Simulation summary

[mBEEF] (110)-oriented Sc₂HfIn surface (P4/mmm), t_film = 9.2 Å: DOS within ~0.2 eV of E_F = 1.079 states/eV per atom